Calculations on tetragonal SrAgAlGe2 [#119] with r2SCAN meta-GGA yield a mean Bader basin volume (Sr) of 19.2 Å³, a mean Bader basin volume (Ag) of 21.7 Å³, a mean Bader basin volume (Al) of 11.8 Å³ and a mean Bader basin volume (Ge) of 27.1 Å³.